DFT results

CuCo₄GaS₈ (copper cobalt gallium sulfide) [F4̄3m], electrons as charge carriers; HSE06 with spin–orbit coupling; Seebeck coefficient α for a doping density of 1e+18/cm³ at 900 K -784 uV/K; Seebeck coefficient α for a doping density of 1e+19/cm³ at 900 K -586 uV/K; Seebeck coefficient α for a doping density of 1e+20/cm³ at 900 K -389 uV/K; Seebeck coefficient α for a doping density of 1e+21/cm³ at 900 K -197 uV/K
SrZn₂P₂ (strontium zinc phosphide) [P3̄m1], holes in the valence band; HSE06 with spin–orbit coupling; Seebeck coefficient α for a doping density of 1e+18/cm³ at 900 K 621 uV/K; Seebeck coefficient α for a doping density of 1e+19/cm³ at 900 K 424 uV/K; Seebeck coefficient α for a doping density of 1e+20/cm³ at 900 K 237 uV/K; Seebeck coefficient α for a doping density of 1e+21/cm³ at 900 K 93 uV/K
ordered Hg₀.₅Cd₀.₅Se₀.₅S₀.₅ [R3m], holes in the valence band; r²SCAN with spin–orbit coupling (remark: The undoped crystal's own electrons and holes change the coefficient by 10 μV/K or more up to 10¹⁸ per cm³ at 300 K, up to 10¹⁹ at 600 K and up to 10²⁰ at 900 K, and the second set's often at heavier doping and lower temperature too. Those values, of which some even have their sign reversed, hang on the gap, and on giving electrons and holes the same relaxation time. r2SCAN usually makes a gap too narrow. HSE06 gives these bands a gap of 0.58 eV); Seebeck coefficient α for a doping density of 1e+18/cm³ at 900 K -91 uV/K; Seebeck coefficient α for a doping density of 1e+19/cm³ at 900 K 14 uV/K; Seebeck coefficient α for a doping density of 1e+20/cm³ at 900 K 255 uV/K; Seebeck coefficient α for a doping density of 1e+21/cm³ at 900 K 124 uV/K
RbAsF₆ [R3̄], holes in the valence band; HSE06 with spin–orbit coupling (remark: The holes are so heavy that they may hop rather than move in bands, which the calculation assumes); Seebeck coefficient α for a doping density of 1e+18/cm³ at 900 K 942 uV/K; Seebeck coefficient α for a doping density of 1e+19/cm³ at 900 K 744 uV/K; Seebeck coefficient α for a doping density of 1e+20/cm³ at 900 K 545 uV/K; Seebeck coefficient α for a doping density of 1e+21/cm³ at 900 K 346 uV/K
Sn₃O₄ (tin oxide) [Pbam], holes in the valence band; r²SCAN with spin–orbit coupling (remark: The undoped crystal's own electrons and holes change the coefficient by 10 μV/K or more up to 10¹⁸ per cm³ at 900 K, and the second set's often at heavier doping and lower temperature too. Those values hang on the gap, and on giving electrons and holes the same relaxation time. r2SCAN usually makes a gap too narrow. HSE06 gives these bands a gap of 1.77 eV); Seebeck coefficient α for a doping density of 1e+18/cm³ at 900 K 672 uV/K; Seebeck coefficient α for a doping density of 1e+19/cm³ at 900 K 486 uV/K; Seebeck coefficient α for a doping density of 1e+20/cm³ at 900 K 290 uV/K; Seebeck coefficient α for a doping density of 1e+21/cm³ at 900 K 108 uV/K
Ga₄SiO₈ [C2/m], holes in the valence band; r²SCAN with spin–orbit coupling (remark: The holes are so heavy that they may hop rather than move in bands, which the calculation assumes); Seebeck coefficient α for a doping density of 1e+18/cm³ at 900 K 804 uV/K; Seebeck coefficient α for a doping density of 1e+19/cm³ at 900 K 606 uV/K; Seebeck coefficient α for a doping density of 1e+20/cm³ at 900 K 408 uV/K; Seebeck coefficient α for a doping density of 1e+21/cm³ at 900 K 209 uV/K
AgAuO₂ (silver gold oxide) [P2₁/c], electrons as charge carriers; r²SCAN with spin–orbit coupling (remark: The undoped crystal's own electrons and holes change the coefficient by 10 μV/K or more up to 10¹⁹ per cm³ at 900 K, and the second set's often at heavier doping and lower temperature too. Those values hang on the gap, and on giving electrons and holes the same relaxation time. r2SCAN usually makes a gap too narrow. HSE06 gives these bands a gap of 1.85 eV); Seebeck coefficient α for a doping density of 1e+18/cm³ at 900 K -329 uV/K; Seebeck coefficient α for a doping density of 1e+19/cm³ at 900 K -479 uV/K; Seebeck coefficient α for a doping density of 1e+20/cm³ at 900 K -302 uV/K; Seebeck coefficient α for a doping density of 1e+21/cm³ at 900 K -121 uV/K
Y₂ZnPtO₆ (yttrium zinc platinum oxide) [P2₁/c], electrons as charge carriers; r²SCAN with spin–orbit coupling; Seebeck coefficient α for a doping density of 1e+18/cm³ at 900 K -778 uV/K; Seebeck coefficient α for a doping density of 1e+19/cm³ at 900 K -580 uV/K; Seebeck coefficient α for a doping density of 1e+20/cm³ at 900 K -382 uV/K; Seebeck coefficient α for a doping density of 1e+21/cm³ at 900 K -190 uV/K